- Bi2AuSe2 (space group #11), 197Au Mössbauer spectrum: r2SCAN+rVV10 quadrupole splitting (Au) 1.48 mm/s, field gradient Vzz (Au) 13.8 ×10²¹ V/m², field gradient's asymmetry (Au) 0.26
- Sc2IrZn (space group #123), 193Ir Mössbauer spectrum: DFT-r2SCAN quadrupole splitting (Ir) 0.27 mm/s, field gradient Vzz (Ir) 1.75 ×10²¹ V/m², field gradient's asymmetry (Ir) 0.00
- Sc3AuN (space group #74), 197Au Mössbauer spectrum: DFT-r2SCAN quadrupole splitting (Au) -1.23 mm/s, field gradient Vzz (Au) -11.6 ×10²¹ V/m², field gradient's asymmetry (Au) 0.06
- Rb4AgAuBi2 (space group #12), 197Au Mössbauer spectrum: r2SCAN+rVV10 quadrupole splitting (Au) -4.53 mm/s, field gradient Vzz (Au) -42.7 ×10²¹ V/m², field gradient's asymmetry (Au) 0.01
- IrPdZnAl (space group P4mm), 193Ir Mössbauer spectrum: DFT-r2SCAN quadrupole splitting (Ir) 0.47 mm/s, field gradient Vzz (Ir) 3.06 ×10²¹ V/m², field gradient's asymmetry (Ir) 0.00
- ZrAgAu (space group P-6m2), 197Au Mössbauer spectrum: DFT-r2SCAN quadrupole splitting (Au) 1.83 mm/s, field gradient Vzz (Au) 17.2 ×10²¹ V/m², field gradient's asymmetry (Au) 0.00
- Pt3AuB (space group #12), 197Au Mössbauer spectrum: DFT-r2SCAN quadrupole splitting (Au) 1.29 mm/s, field gradient Vzz (Au) 11.8 ×10²¹ V/m², field gradient's asymmetry (Au) 0.39
- CaIrZnSi2 (space group #119), 193Ir Mössbauer spectrum: DFT-r2SCAN quadrupole splitting (Ir) -1.87 mm/s, field gradient Vzz (Ir) -12.1 ×10²¹ V/m², field gradient's asymmetry (Ir) 0.00
- Pt4AuZn10 (space group #166), 197Au Mössbauer spectrum: DFT-r2SCAN quadrupole splitting (Au) 0.76 mm/s, field gradient Vzz (Au) 7.14 ×10²¹ V/m², field gradient's asymmetry (Au) 0.00
- Ba2AuGe (space group #63), 197Au Mössbauer spectrum: DFT-r2SCAN quadrupole splitting (Au) 1.05 mm/s, field gradient Vzz (Au) 9.67 ×10²¹ V/m², field gradient's asymmetry (Au) 0.36
- AuSiTe (space group #62), 197Au Mössbauer spectrum: r2SCAN+rVV10 quadrupole splitting (Au) 3.86 mm/s, field gradient Vzz (Au) 31.8 ×10²¹ V/m², field gradient's asymmetry (Au) 0.96
- YZrRhIr (space group #99), 193Ir Mössbauer spectrum: DFT-r2SCAN quadrupole splitting (Ir) -0.31 mm/s, field gradient Vzz (Ir) -2.02 ×10²¹ V/m², field gradient's asymmetry (Ir) 0.00